First-principles data

* CO adsorbed on Mo(110), simulation cell of 1.12 nm² in the surface plane: r²SCAN+rVV10//rev-vdW-DF2 (remark: a forced packing, past saturation) E$_{ads}$ per adsorbate at 17.8 nm⁻² (average, negative = bound) -1.12 eV
* adsorbed layer of Zn atoms on Ru(0001), simulation cell of 1.02 nm² in the surface plane: RPBE//rev-vdW-DF2 (remark: not checked against measurements; lies above a mixture of thinner and denser layers in rev-vdW-DF2) E$_{ads}$ per adsorbate at 3.9 nm⁻² (average, negative = bound) -1.26 eV, E$_{ads}$ per adsorbate at 5.9 nm⁻² (average, negative = bound) -1.27 eV, E$_{ads}$ per adsorbate at 7.9 nm⁻² (average, negative = bound) -1.32 eV, E$_{ads}$ per adsorbate at 9.8 nm⁻² (average, negative = bound) -1.32 eV, E$_{ads}$ per adsorbate at 11.8 nm⁻² (average, negative = bound) -1.35 eV, E$_{ads}$ per adsorbate at 13.8 nm⁻² (average, negative = bound) -1.38 eV